Ba₃SrAg₄P₂As₂ in Cm, No. 8 was studied in r2SCAN, where its density equals 6.010 g/cm³, its mean distance to the nearest neighbour equals 2.869 Å, its lattice constant a equals 19.32 Å, its lattice constant b equals 4.545 Å, its lattice constant c equals 7.877 Å and its β of the conventional cell equals 114.1 °. Within r2SCAN, IrRuO₄ in P-42₁m, No. 113 (SL with (m, n) = (2, 2)) is found to have a density of 9.419 g/cm³, a mean distance to the nearest neighbour of 1.947 Å, a lattice constant a of 4.481 Å, a lattice constant c of 6.273 Å, a mean distance from Ru to its 6 nearest neighbours of 1.970 Å and a mean distance from Ir to its 6 nearest neighbours of 1.979 Å. Within r2SCAN, CsLuScF₇ in Amm2, No. 38 is found to have a density of 5.084 g/cm³, a mean distance to the nearest neighbour of 2.193 Å, a lattice constant a of 4.227 Å, a lattice constant b of 6.702 Å, a lattice constant c of 11.20 Å and a mean distance from Sc to its 7 nearest neighbours of 2.107 Å. Hf₃ZrCl₈ in R3m, No. 160 was studied in HSE06+D3, where its density equals 5.971 g/cm³, its mean distance to the nearest neighbour equals 2.560 Å, its lattice constant a equals 6.646 Å, its lattice constant c equals 19.85 Å, its mean distance from Zr to its 6 nearest neighbours equals 2.585 Å and its mean distance from Hf to its 6 nearest neighbours equals 2.559 Å. Within r2SCAN, CuSiAsO in R3m, No. 160 is found to have a density of 4.725 g/cm³, a mean distance to the nearest neighbour of 1.938 Å, a lattice constant a of 3.611 Å, a lattice constant c of 17.05 Å and a mean distance from the O site to its 4 nearest neighbours of 2.050 Å. AlCl₃ in R-3c, No. 167 was studied in r2SCAN, where its density equals 2.718 g/cm³, its mean distance to the nearest neighbour equals 2.342 Å, its lattice constant a equals 5.940 Å, its lattice constant c equals 15.99 Å and its mean distance from Al to its 6 nearest neighbours equals 2.342 Å. As measured, AlCl3 (CrCl3 type) has a density of 2.4 g/cm³ (298 K). ZrCu₂Sn in Fm-3m, No. 225 was studied in r2SCAN, where its density equals 8.513 g/cm³, its mean distance to the nearest neighbour equals 2.774 Å, its lattice constant a equals 6.407 Å and its mean distance from the Sn site to its 8 nearest neighbours equals 2.774 Å. Within r2SCAN, ScCuAg in I4mm, No. 107 is found to have a density of 7.164 g/cm³, a mean distance to the nearest neighbour of 2.780 Å, a lattice constant a of 3.401 Å, a lattice constant c of 8.671 Å and a mean distance from the Cu site to its 10 nearest neighbours of 2.812 Å. CrWCu2Al2 in P4mm was studied in r2SCAN, where its density equals 8.738 g/cm³, its mean distance to the nearest neighbour equals 2.521 Å, its mean distance from Cr to its 14 nearest neighbours equals 2.756 Å and its mean distance from W to its 14 nearest neighbours equals 2.782 Å. Within r2SCAN, CaLaPdZn in F-43m is found to have a density of 6.019 g/cm³, a mean distance to the nearest neighbour of 3.156 Å, a lattice constant a of 7.288 Å and a mean distance from the Zn site to its 8 nearest neighbours of 3.156 Å. Within r2SCAN, Mg₂Pt₆C in Fm-3m, No. 225 is found to have a density of 15.60 g/cm³, a mean distance to the nearest neighbour of 2.234 Å, a lattice constant a of 8.063 Å and a mean distance from the Pt site to its first shell of neighbours of 2.058 Å. HfSn₂S₅Se in P3m1, No. 156 was studied in rVV10, where its density equals 5.081 g/cm³, its mean distance to the nearest neighbour equals 2.620 Å, its lattice constant a equals 3.737 Å, its lattice constant c equals 17.70 Å and its mean distance from the Hf site to its 6 nearest neighbours equals 2.639 Å. Ti₃NbSi₈ in Cm, No. 8 was studied in r2SCAN, where its density equals 4.450 g/cm³, its mean distance to the nearest neighbour equals 2.491 Å, its lattice constant a equals 7.055 Å, its lattice constant b equals 7.172 Å, its lattice constant c equals 7.027 Å and its β of the conventional cell equals 104.5 °. Within r2SCAN, Mg₆GaSn in Amm2, No. 38 is found to have a density of 3.209 g/cm³, a mean distance to the nearest neighbour of 3.078 Å, a lattice constant a of 5.038 Å, a lattice constant b of 6.462 Å, a lattice constant c of 10.63 Å and a mean distance from the Ga site to its 12 nearest neighbours of 3.116 Å. MoNiRu in P-6m2 was studied in PBEsol, where its density equals 10.72 g/cm³, its mean distance to the nearest neighbour equals 2.481 Å, its lattice constant a equals 4.168 Å, its lattice constant c equals 2.632 Å and its mean distance from the Ru site to its 11 nearest neighbours equals 2.631 Å. Within r2SCAN+rVV10, FeOsC8O8 in C2/m is found to have a density of 3.007 g/cm³, a mean distance to the nearest neighbour of 1.224 Å, a lattice constant a of 15.36 Å, a lattice constant b of 5.590 Å, a lattice constant c of 6.712 Å and a β of the conventional cell of 115.7 °. AgB in I4/mmm, No. 139 was studied in r2SCAN, where its density equals 6.899 g/cm³, its mean distance to the nearest neighbour equals 1.933 Å, its lattice constant a equals 4.221 Å, its lattice constant c equals 6.414 Å and its mean distance from the Ag site to its 4 nearest neighbours equals 2.256 Å. Within r2SCAN, Fr₂KBiH₂F₄ in I4/mmm, No. 139 is found to have a density of 5.707 g/cm³, a mean distance to the nearest neighbour of 2.506 Å, a lattice constant a of 6.849 Å, a lattice constant c of 9.578 Å and a mean distance from the K site to its 6 nearest neighbours of 2.576 Å. Within r2SCAN, KRb₃Pd₂O₄ in Cm, No. 8 is found to have a density of 5.435 g/cm³, a mean distance to the nearest neighbour of 2.374 Å, a lattice constant a of 9.472 Å, a lattice constant b of 6.164 Å, a lattice constant c of 6.361 Å and a β of the conventional cell of 109.7 °. CsLiBr₂ in P4/mmm, No. 123 was studied in PBEsol, where its density equals 3.295 g/cm³, its mean distance to the nearest neighbour equals 3.348 Å, its mean distance from Li to its 6 nearest neighbours equals 3.355 Å and its mean distance from Cs to its 6 nearest neighbours equals 3.355 Å. MgSe in P3m1, No. 156 was studied in r2SCAN, where its density equals 3.261 g/cm³, its mean distance to the nearest neighbour equals 2.574 Å, its lattice constant a equals 4.216 Å, its lattice constant c equals 20.50 Å and its mean distance from the Se site to its 4 nearest neighbours equals 2.575 Å. Experimentally, MgSe (cubic) has a density of 4.2 g/cm³. Within r2SCAN, ScPS in P4/nmm, No. 129 is found to have a density of 3.600 g/cm³, a mean distance to the nearest neighbour of 2.562 Å, a lattice constant a of 3.511 Å, a lattice constant c of 8.083 Å and a mean distance from the P site to its 4 nearest neighbours of 2.482 Å. K₃RbSnGeAs₄ in P1, No. 1 was studied in HSE06, where its density equals 3.439 g/cm³, its mean distance to the nearest neighbour equals 2.876 Å, its lattice constant a equals 6.812 Å, its lattice constant b equals 7.242 Å, its lattice constant c equals 8.391 Å and its mean distance from Ge to its 4 nearest neighbours equals 2.472 Å. CdSiTeO₆ in P312, No. 149 was studied in HSE06, where its density equals 5.888 g/cm³, its mean distance to the nearest neighbour equals 1.867 Å, its lattice constant a equals 4.911 Å, its lattice constant c equals 4.915 Å and its mean distance from the Si site to its 6 nearest neighbours equals 1.794 Å.